When grain-boundary diffusion of Zn along the (10-12)[1-210] symmetric tilt boundary of hcp Ru is calculated with r²SCAN (remark: this method missed its lab check), the segregation energy relative to the most stable site in bulk Ru (negative = favourable) is -0.56 eV. When a vacancy of O next to a vacancy of O in ZrSiO4 [I41/amd] (charge -1, spin 1/2, about C2 symmetry, nucleus: O with 1 Si at 1.63 Å and 2 Zr at 2.14 to 2.27 Å, 4.03 Å from the atom with the most spin, mean of 2 alike) is calculated with HSE (remark: this charge is never the stable one), the smallest-magnitude principal value of the ¹⁷O hyperfine tensor is -1.72 MHz, the principal component of A(¹⁷O) with the second-largest magnitude is -1.75 MHz, the oxygen-17 hyperfine interaction tensor eigenvalue farthest from zero is -2.79 MHz and the core contribution to the ¹⁷O Fermi contact term is 0.12 MHz. When Fe_In in cubic In2O3 (S6-symmetric In site, charge +1, 4 unpaired electrons, no free-carrier scattering, 1e20 defects/cm³) is calculated with PBEsol (partly with r²SCAN force constants) + T-matrix and Boltzmann transport (remark: the same calculation in r2SCAN missed its lab check on dopants that give free carriers; the defect's scattering is probably a little low; leaves out scattering by the defect's spin or reorientation; the change in the bonds probably reaches beyond the atoms calculated), the lattice thermal conductivity κ_L at 200 K is 17.7 W m⁻¹ K⁻¹, the lattice thermal conductivity κ_L at 400 K is 8.32 W m⁻¹ K⁻¹ and the lattice thermal conductivity κ_L at 600 K is 5.70 W m⁻¹ K⁻¹. When the product complex of the gas-phase abstraction Ru(CH2CHCH2)2(cod) + OH → Ru(cyclo[CH2CH2CHCHCH2CHCHCH])(CH2CHCH2)2 + H2O (doublet; cod: 1,5-cyclooctadiene) is calculated with PBE0-D3(BJ)//ωB97X-D3(BJ) (remark: not checked against measurements), the enthalpy at 298 K with respect to the infinitely separated reactants is -126.5 kJ mol⁻¹. We ran r²SCAN on a freestanding 3.01 nm thick membrane with (111) surface orientation, made of TiAl [No. 123] (indices of the four-atom cell, 13 atomic layers) (remark: not checked against measurements; magnetic here, unlike the bulk, perhaps spuriously) and found that its energy per atom relative to the bulk crystal at 0 K is 0.113 eV atom⁻¹ and its surface excess energy based on nominal area at 0 K is 1.69 J/m2. We ran r²SCAN on HSE06 geometries on a nearest-neighbor Sc_Si–C_Si pair in 4H-SiC [No. 186] (4H polytype, charge 0, spin 1/2, on the hexagonal site of Si and the quasi-cubic site of Si, about Cs symmetry, nucleus: Si with 4 C at 1.84 to 1.88 Å, 1.86 Å from the atom with the most spin, mean of 2 alike) (remark: the isotropic part lacks core polarization) and found that its A_iso(²⁹Si) is 29.2 MHz and its ²⁹Si dipolar hyperfine coupling T (A∥ = a_iso + 2T) is 0.57 MHz. When the reactant complex (RC) of the protolysis MoO(OH)3Cl(g) + H2O(g) → MoO(OH)4(g) + HCl(g) (singlet) is calculated with ωB97X-D3(BJ), the d(H–Cl) for the bond formed by the reaction is 3.06 angstrom and the Mayer bond index of the H-Cl bond that the reaction creates is 0.00. When a nearest-neighbor Cu_i–Sr_Hf pair in monoclinic HfO2 [No. 14] (charge +1) is calculated with r²SCAN, the net Bader charge of one oxygen atom located 4.1 Å from the centre of the defect is -1.34 e, the net Bader charge of one hafnium atom located 4.5 Å from the centre of the defect is 2.65 e and the net Bader charge of one oxygen atom located 4.7 Å from the centre of the defect is -1.34 e. We ran harmonic transition-state theory on RPBE//rev-vdW-DF2 on the reaction Ti(N(CH3)2)2Cl2* → Ti(CH3NCH2)(N(CH3)2)Cl2* + H* on Si-terminated C54-TiSi2(111) precovered with 8.8 Si per nm² (1.36 nm² cell) (remark: may be too fast, as any rise to the separated fragments isn't counted) and found that its log10 of the reactive sticking coefficient at 300 °C is -18.5. We ran r²SCAN+rVV10 on a ferroelectric o-phase (Pca21) HfO2 (001) layer between two grounded Ti-terminated TiN (111) contacts (8 cation planes thick, rock-salt TiN strained to fit the film, abrupt single-domain model, polarization counted from cubic fluorite, with 1/2 F added for each outermost cation at its top interface, polarized toward the top interface) (remark: not checked against measurements) and found that its out-of-plane electric field E_z inside the film (negative if antiparallel to P) is -1.7 MV/cm. When O on N's site next to Zr on Al's site in wurtzite AlN [P63mc] (in its lowest form at each charge) is calculated with DD-r²SCAN (remark: not checked against measurements), the relaxation volume for q = +1, E_F at the VBM is 8.2 Å3, the relaxation volume of the defect with charge +1, electron chemical potential at the CBM is 15.2 Å3, the strain derivative of the defect formation energy, dE_f/dε, for biaxial tension in the (001) plane, q = +1, E_F at the VBM is -167 meV/%, the minimum ∂E_form/∂ε over orientations, uniaxial tension along [100] with lateral relaxation, charge state +1, Fermi level at E_v is -65 meV/% and the max ∂E_form/∂ε for [100] uniaxial stress, tension positive, maximum taken over orientations, charge state q = +1, ε_F = VBM is -48 meV/%. When V_Si near the interface of HfO2/SiO2 on Si(001) (3.0 Å into the Si from interface 1, the upper (001) face of Si against SiO2, at a site bonded to 4 Si) is calculated with HSE (remark: one site in one model; a nearby site is lower; a lower state of another sort isn't counted; not converged with the cell's size; this method missed its lab check), the Fermi energy relative to the Si VBM at which charge states -1 and -2 are equally stable is 0.95 eV, the (-1/-2) charge transition level below the CBM of Si is 0.17 eV, the (-1/-2) charge transition level above the a-SiO2 VBM is 4.91 eV, the thermodynamic transition level (-1/-2), energy below the conduction band minimum of amorphous SiO2 is 2.56 eV, the (-1/-2) charge transition level above the a-HfO2 VBM is 4.16 eV and the thermodynamic transition level (-1/-2), energy below the conduction band minimum of amorphous HfO2 is 1.40 eV. When the splitting of Ge(SiH3)3-SiH3 (model cluster for SiGe) at its Ge–Si bond by the HF2⁻ anion together with the NH4⁺ cation in aqueous medium (3 further explicit waters, etchant at 1 mol/L, its parts already together, direct path with no adduct) is calculated with PBE0-D3(BJ)/SMD//B3LYP-D4 (remark: this method missed its lab check; ωB97M-V's barriers for Ge and SiGe are far above those from measured etch rates), the largest free energy barrier at 25 °C measured from the reactants or any preceding minimum is 191.2 kJ mol⁻¹ and the log₁₀(k_TST/s⁻¹) per bond (25 °C, [preassociated etchant] = 1 M) is -20.7. We ran r²SCAN+rVV10 on rescaled rev-vdW-DF2 geometries on atomic chlorine on W(110) (1.8 Cl atoms/nm², most stable site) (remark: the same calculation in rev-vdW-DF2 missed its lab check on pure metals) and found that its adsorption energy of Cl referenced to gaseous HCl minus ½ H2, negative if exothermic is -2.06 eV. When the aqueous equilibrium [Al(H2O)6]³⁺ + C2H4NO2⁻ ⇌ [Al(C2H4NO2)(H2O)4]²⁺ + 2 H2O (ligand, in any protonation state: glycinate) is calculated with DLPNO-CCSD(T)/CBS//B3LYP-D4 plus ωB97M-V/SMD solvation with no outer waters (remark: the same calculation in ωB97M-V/SMD missed its lab check; the method's mean absolute error on like measurements is 9.5 log units), the log10 of the complex formation constant at 25 °C is 20.5. We ran ωB97X-D3(BJ) on the transition state of the gas-phase oxidative addition IrCl3 + CH3CH2I → Ir(C2H5)Cl3I (singlet path) and found that its distance between the C and I atoms of the bond being broken is 2.73 angstrom, its Mayer bond order of the breaking C–I bond is 0.29, its forming Ir–C bond length is 1.98 angstrom, its Mayer bond order of the forming Ir-C bond is 0.85, its forming Ir–I bond length is 2.65 angstrom and its Mayer bond order of the forming Ir-I bond is 0.73. We ran ωB97M-V/SMD//B3LYP-D4 on the Si–Si bond-breaking reaction in H2O solution between the NH2O⁻ anion and an edge SiF2-Si unit of the H-saturated Si10 cage representing a silicon (100) facet (3 further explicit waters, etchant at 1 mol/L, associative path) (remark: this method missed its lab check; no saddle was found, so a constrained structure stands in for it) and found that its relative Gibbs energy of TS1 (Si-O formation, 25 °C, separated reactants taken as zero) is 24.7 kJ mol⁻¹ and its Gibbs energy of the fourth transition state relative to the separated reactants (Si-Si breaks, 25 °C) is -48.7 kJ/mol. When Sr4Hf3O10 (Ruddlesden-Popper) ((001) film at +2% biaxial strain, space group P21/c, the ideal Ruddlesden-Popper cell's axes a ≤ b) is calculated with PBEsol on r²SCAN+rVV10 geometries (remark: this method missed its lab check; the Ruddlesden-Popper cell can't hold tilts that may lower it), the electronic contribution to the permittivity along a is 4.27, the b-axis optical permittivity is 4.27 and the optical dielectric constant along the c axis is 4.24. When SiIN(CH3)2* dissociation into N(CH3)2* + SiI* on the silicon-terminated (210) surface of HfSi (b < c < a setting) is calculated with harmonic transition-state theory on rev-vdW-DF2 (remark: this method missed its lab check on barriers), the log10(k_1/s⁻¹), forward step, T = 200 °C is 4.8, the log10(k_1/s⁻¹), forward step, T = 300 °C is 6.3, the log10(k_1/s⁻¹), forward step, T = 400 °C is 7.4 and the log10 of the reverse rate constant in s⁻¹ at 300 °C, per site at unit coverages is 9.2. We ran r²SCAN+rVV10 on a 2-atom In cluster on monolayer 1T-HfS2 (unreacted with the surface) (remark: this method missed its lab check) and found that its flat-lying to heaped or upright conversion energy is 1.30 eV. We ran harmonic transition-state theory on RPBE//rev-vdW-DF2 on the reaction Ir(EtCp)(chd)* → Ir(chd)* + (EtCp)* on Ir(211) precovered with 1.6 (EtCp) per nm² (1.82 nm² cell, chd: 1,3-cyclohexadiene) (remark: the barrier may be far too high, as the path may not begin at the reactant's lowest pose; may be too fast, as any rise to the separated fragments isn't counted) and found that its log10(reaction probability per collision from the gas) at 300 °C, site blocking by the layer ignored is -26.4. When a Zn atom (bonded to 4 O at 1.97 to 2.03 Å; 1.9 Å from the defect's centre; 4.1 Å into the amorphous InGaZnO4 from the interface) at an O vacancy (charge +2; 3.9 Å into the amorphous InGaZnO4 from the interface) in a stack of amorphous Al2O3 on amorphous InGaZnO4 is calculated with PBEsol ΔSCF on HSE06 geometries (remark: atoms' shifts narrowly missed their lab check; one small model of the interface; includes a wider rearrangement of the stack; an unsure alignment), the ΔE_B(Zn 2p) relative to the same atom in the defect-free system is 0.12 eV, the initial-state term of ΔE_B(Zn 2p) relative to the same atom in the defect-free model is 0.14 eV and the final-state contribution to the Zn 2p core-level shift relative to the same atom without the defect is -0.02 eV. When V_Si near the interface of SiO2 on the 4H polytype of SiC, (1-100) face (1.1 Å into the 4H-SiC from interface 2, at a site bonded to 3 C + 1 O) is calculated with TASK (remark: one site in one model; the defect moves or rebonds away from this site; includes a wider rearrangement of the stack; its rebonding leaves an atom further out short of a bond; a broken-symmetry spin state; the same calculation in HSE06 missed its lab check), the 0/-2 trap level above the valence band edge of 4H-SiC is 1.52 eV. When Li on C's site in C [Fd-3m] (net spin 1 μB at charge -2 and 0 μB at charge -3) is calculated with HSE (remark: an unsure charge correction; such values missed their lab check), the relaxation energy in charge state -2, from the equilibrium geometry of charge state -3 is 0.19 eV, the S (q = -2, from the q = -3 geometry) is 2.8, the effective phonon energy ħΩ in charge state -2, along the -2/-3 configuration coordinate is 68 meV, the relaxation energy in charge state -3, from the equilibrium geometry of charge state -2 is 0.25 eV, the S (q = -3, from the q = -2 geometry) is 2.9 and the effective phonon energy ħΩ in charge state -3, along the -2/-3 configuration coordinate is 87 meV. When a W atom (bonded to 6 C) of intact adsorbed W(CO)6 on bare cubic TaN(100), distorted (coverage 0.65 per nm²) is calculated with RPBE ΔSCF on r²SCAN+rVV10 geometries (remark: its lab check passed, but had no case like this; the thin slab distorts; the surface is metastable, as it has a lower form; a lower magnetic state wasn't used; the slab is probably too thin, so it may be 0.4 eV off; its calibration, in a metal, may not carry over; less sure for a transition metal in a compound), the E_B(W 4f7/2) (E_F = 0, calibrated to one experimental line) is 31.48 eV. We ran HSE06-D3(BJ)//r²SCAN+rVV10 with a CCSD(T) cluster correction on the reaction BH3(g) + Cl* → BH2* + HCl(g) (exchange with a surface group; the two bonds swap partners) at a surface Ge atom on Cl-covered Ge(111) (1.25 nm² cell) (remark: not checked against measurements) and found that its adsorption energy before reaction, E(adsorbed) − E(separated) is -0.14 eV, its reaction energy from separated reactants to separated products is 0.39 eV, its reaction energy ΔE, separated reactants → adsorbed products (before desorption) is 0.26 eV and its desorption energy of the volatile product is 0.13 eV. We ran HISS + transition-state theory with r²SCAN prefactors on oxygen vacancy in amorphous indium–gallium oxide (In:Ga atomic ratio 1:5) (180-atom sample no. 3) (remark: a learned potential made the glass; not checked against measurements; corrected for the glass's own relaxation) and found that its log10 of the Arrhenius prefactor of the diffusivity in cm²/s for charge +2 between 100 and 400 °C is -0.8. We ran r²SCAN with semicore states on an O atom (bonded to 3 In and 1 Zn at 1.95 to 2.44 Å) in a-In–Ga–Zn–O with cation ratio In:Ga:Zn = 5:1:6 (defect-free, quenched sample 7) (remark: such values missed their lab check; a learned potential made the glass) and found that its C_Q(¹⁷O) is 3.89 MHz. We ran B3LYP-D4/C-PCM on the intermediate in the aqueous oxidation of the Si-Si bond of SiH(SiH3)2-SiH3 (a cluster model of silicon) by HO2⁻ (2 further explicit waters, etchant at 1 mol/L, multistep oxidation; at this point: with the bond whole) and found that its Si–Si distance to the leaving group is 2.382 angstrom. We ran HSE06+D3(BJ) on interstitial H near the interface of amorphous Al2O3 on SnO(001) (0.2 Å into the SnO from interface 1, bonded to 1 O at charge +1, bonded to 1 Sn at charge -1) (remark: one site in one model; this method missed its lab check) and found that its effective Hubbard correlation energy U of the defect at charge 0 is -2.18 eV. We ran r²SCAN on an added fluorine atom in amorphous Hf41Si11N48 (mean over cells, without zero-point energy) (remark: not checked against measurements; a most stable site has a host atom moved to another place, and a lower one may have been missed; a learned potential made the glass) and found that its solution energy E_sol at the lowest-energy site (per atom, referenced to F2 gas) is -5.42 eV. We ran r²SCAN+rVV10 on a coherent, periodic (110) multilayer of perovskite-phase BaTiO3 and BaZrO3 (2 and 2 cation planes in turn, stress-free, space group Pma2, pseudocubic axes a ≤ b) (remark: not checked against measurements; the cell is polar, so this may be a frozen ferroelectric's response) and found that its ionic polarization calculated from formal charges is 14.9 μC/cm2.